Calculated properties

Y2AuSi3 in Fmmm was studied in r²SCAN, where its mean Bader effective charge QB of Y equals 1.69 e, its mean Bader effective charge QB of Au equals -1.88 e and its mean Bader effective charge QB of Si equals -0.50 e.

CaPd(PO4)2 in P-3 was studied in r²SCAN, where its mean Bader effective charge QB of Ca equals 1.71 e, its mean Bader effective charge QB of Pd equals 1.67 e, its mean Bader effective charge QB of P equals 3.85 e and its mean Bader effective charge QB of O equals -1.39 e.